Simulation summary

SiI3 adsorbed on Si-terminated tetragonal MoSi2(112) precovered with 7.3 Si per nm² (1.24 nm² cell) was studied in optB88-vdW//rev-vdW-DF2 (remark: the same calculation in rev-vdW-DF2 missed its lab check on clean surfaces; the surface itself rearranges; the layer rearranges into a lower form than its reference; the search may have missed a lower arrangement of the layer), where its formation energy (gas-phase references: HI, SiH₄, H₂) equals -3.51 eV and its adsorption energy relative to that on the clean surface (positive = destabilized) equals 0.22 eV. Within rev-vdW-DF2, AlHCl adsorbed on the Al/Ni termination of NiAl(110) (remark: this method missed its lab check) is found to have an E_form (ref. Al(s), HCl(g)) of -2.08 eV. V_O near the a-Al₂O₃/a-InGa₃Zn₂O₈ interface (with the Fermi level at the a-InGa₃Zn₂O₈ VBM and O₂ molecules as reference state, 0.7 Å into a-Al₂O₃ from interface 1, 3 aluminum neighbors) was studied in HISS (remark: one site in one model; not checked against measurements), where its defect formation energy in charge state +1 equals 2.88 eV and its defect formation energy in charge state 0 equals 6.96 eV. CHCCHCCH adspecies on the Al termination of RuAl(100) was studied in r2SCAN+rVV10//rev-vdW-DF2 (remark: the same calculation in rev-vdW-DF2 missed its lab check), where its E_f (vs. CH₄(g), H₂(g)) equals 7.48 eV. CCCCC adsorbed on Si-terminated tetragonal WSi2(112) was studied in r2SCAN+rVV10//rev-vdW-DF2 (remark: the same calculation in rev-vdW-DF2 missed its lab check; the surface itself rearranges), where its E_f (vs. CH₄(g), H₂(g)) equals 9.34 eV. Si on Ga's site near the interface of Si3N4 on the polar faces of GaN (5.9 Å into the GaN from interface 1, the Ga face, (0001), of GaN against Si3N4, at a site bonded to 4 N, Fermi level at the VBM of GaN, against Si and α-Ga) was studied in HISS (remark: one site in one model; a hybrid's energy for a metal is a doubtful reference; not checked against measurements), where its defect formation energy in charge state +1 equals -3.70 eV. F_O in amorphous In-Ga-Zn-O (In:Ga:Zn = 1:1:4) (mean across sites, E_F at CBM, reservoirs ½F₂ and ½O₂) was studied in HSE06 (relaxed in HSE06) (remark: a learned potential made the glass; not checked against measurements), where its formation energy in charge state +1 equals -0.75 eV. Mo(C₆H₆) adsorbed on the Mo(111) surface was studied in r2SCAN+rVV10//rev-vdW-DF2 (remark: the same calculation in rev-vdW-DF2 missed its lab check), where its formation energy w.r.t. Mo(s) + CH₄(g) + H₂(g) equals 4.78 eV. Within DFT (r2SCAN), interstitial hydrogen close to the interface of Al₂O₃ with the (0001) face of 4H-SiC (2.5 Å into the 4H-SiC from interface 1, the Si face, (0001), of 4H-SiC against Al2O3, bonded to 1 C + 1 Si at charge +1, bonded to 3 Si at charge -1, Fermi level at the VBM of 4H-SiC, against H2 molecules) (remark: one site in one model; not checked against measurements) is found to have a defect formation energy in charge state 0 of 2.98 eV and a defect formation energy in charge state -1 of 3.87 eV. Within DD-PBE0, interstitial oxygen in amorphous gallium zinc oxide (Ga:Zn = 1:5) (at a site where it rests at charge 0 as a peroxide ion, with O bonded to Zn at 2.01 Å, Zn at 2.05 Å, Zn at 2.08 Å, and O bonded to Zn at 2.00 Å, Zn at 2.14 Å, Fermi level at the conduction band minimum, against ½O2) (remark: a learned potential made the glass; not checked against measurements, and a related check on crystals missed; one site in one model; includes a lasting rearrangement of the glass) is found to have a formation energy in charge state -2 of -2.49 eV. Within hybrid DFT (HSE06), interstitial fluorine in amorphous indium gallium oxide (In:Ga = 3:1) (fluoride site at q = -1, bond lengths F–Ga 1.86 Å and F–In 2.55 Å, E_F at the CBM, referenced to ½F₂) (remark: a learned potential made the glass; not checked against measurements; one site in one model) is found to have a formation energy in charge state -1 of -2.76 eV. fluorine interstitial (F_i) in low-density amorphous InGaZnO₄, density 5.53 g/cc (fluoride site at q = -1, bond lengths F–Ga 1.94 Å and F–In 2.17 Å, E_F at the CBM, referenced to ½F₂) was studied in HISS (remark: a learned potential made the glass; not checked against measurements; one site in one model), where its formation energy in charge state -1 equals -3.96 eV. Within r2SCAN+rVV10//rev-vdW-DF2, tmm adsorbed on Ru/Si-terminated CsCl-type RuSi(110) (tmm: trimethylenemethane) (remark: the same calculation in rev-vdW-DF2 missed its lab check) is found to have an E_f (vs. CH₄(g), H₂(g)) of 3.92 eV. Ru(0001) with adsorbed SiHOC(CF₃)(CHC(CF₃)(O)) was studied in rev-vdW-DF2 (remark: this method missed its lab check), where its ΔE_form against gas-phase H₂O, CH₄, SiH₄, HF and H₂ equals 6.10 eV. Within HSE06 (relaxed in HSE06), one H2O molecule incorporated in a-In₂O₃ (intact or as two OH groups) (at a site beside a void where it rests at charge 0 as two hydroxyls, with O bonded to In at 2.16 Å, In at 2.29 Å, In at 2.31 Å, and O bonded to In at 2.12 Å, In at 2.24 Å, In at 2.63 Å, Fermi level at the conduction band minimum, against water vapour) (remark: a learned potential made the glass; not checked against measurements, and a related check on crystals missed; without dispersion; one site in one model) is found to have a formation energy in charge state 0 of -1.46 eV. CH₃C(O)NCH adsorbed on the Ni(111) surface was studied in rev-vdW-DF2 (remark: this method missed its lab check), where its formation energy relative to CH₄(g), NH₃(g), H₂O(g) and H₂(g) equals 3.36 eV. Within optB88-vdW//rev-vdW-DF2, SiH₃SiH₂ on the (111) surface of rhodium precovered with 6.0 chlorine atoms per nm² (lateral cell area: 1.01 nm²) (remark: the same calculation in rev-vdW-DF2 missed its lab check on clean surfaces; a bond is so stretched that an adsorbate may be little more than its pieces; an adsorbed state may be short-lived) is found to have an E_f (vs. SiH₄(g), H₂(g)) of -2.59 eV. Within DFT (r2SCAN), chlorine interstitial defect in amorphous In-Ga-Zn oxide of metal composition In:Ga:Zn = 5:1:3 (at a site where it rests at charge -1 as a chloride ion, with Cl bonded to Zn at 2.54 Å, Zn at 2.54 Å, Zn at 2.62 Å, In at 2.93 Å, Fermi level at the conduction band minimum, against ½Cl2) (remark: a learned potential made the glass; not checked against measurements; one site in one model) is found to have a formation energy in charge state -1 of -0.94 eV. N on O's site in amorphous In-Zn oxide (In:Zn = 1:1) (at an O site originally bonded to Zn at 1.95 Å, In at 2.05 Å, In at 2.11 Å, Fermi level at the conduction band minimum, against ½N2 and ½O2) was studied in hybrid DFT (HSE06) (remark: a learned potential made the glass; not checked against measurements, and a related check on crystals missed; a single hole may be bound too weakly; one site in one model), where its formation energy in charge state 0 equals 4.59 eV. atomic P adsorbed on Si-terminated NbSi2(10-12) was studied in rev-vdW-DF2 (remark: this method missed its lab check), where its E_f (vs. PH₃(g), H₂(g)) equals -1.44 eV. Within RPBE//rev-vdW-DF2, Hf(HBr)(NH)Br₃ adsorbed on the Hf/N termination of HfN(100) (remark: the same calculation in rev-vdW-DF2 missed its lab check; the program warned about an electronic state) is found to have an E_f (vs. Hf(s), HBr(g), NH₃(g), H₂(g)) of -7.45 eV. Within r2SCAN+rVV10//rev-vdW-DF2, CH₃CH(CH₃)NC(CH₃)(O)NC(CH₃)CH₃ adsorbed on the Co(0001) surface (remark: the same calculation in rev-vdW-DF2 missed its lab check) is found to have a formation energy relative to CH₄(g), NH₃(g), H₂O(g) and H₂(g) of 7.21 eV. Within hybrid DFT (HSE06), substitutional Ga on an Al site near the amorphous Al₂O₃/amorphous InGaZn₄O₇ interface (0.1 Å into the amorphous InGaZn4O7 from interface 1, at a site bonded to 5 O, Fermi level at the VBM of amorphous InGaZn4O7, against α-Ga and fcc Al) (remark: one site in one model; a hybrid's energy for a metal is a doubtful reference; not checked against measurements) is found to have a defect formation energy in charge state 0 of 2.76 eV. Within HISS, near-interface V_O for SiO₂ on the polar c-plane faces of 4H-SiC (4.0 Å into the amorphous SiO2 from interface 1, the Si face, (0001), of 4H-SiC against SiO2, at a site bonded to 2 Si, Fermi level at the VBM of 4H-SiC, against O2 molecules) (remark: one site in one model; a nearby site is lower; a lower state of another sort isn't counted; not checked against measurements) is found to have a defect formation energy in charge state +2 of 6.21 eV.